We ran rVV10 on an atomically thin sheet of SnWNbS6 (Cm) (thickness 1 layer) and found that its N(E) within ~0.2 eV of EF is 0.414 states/eV per atom.
When the CuNiCo2 (11-20) surface (R3m) (film thickness 4.9 Å) is calculated with DFT (PBEsol), the net magnetic moment μ is 1.0 μB per atom.
We ran hybrid DFT (HSE06) on GdNi4As2 (P42/mnm) (remark: doubtful: it includes the strain energy of another functional's geometry) and found that its enthalpy of formation is -0.7 eV atom⁻¹.
When the Al2Ga3SbN3As3 (10-10) surface (P31m) (film thickness 10.3 Å) is calculated with DFT (r2SCAN), the electron affinity is 4.0 eV.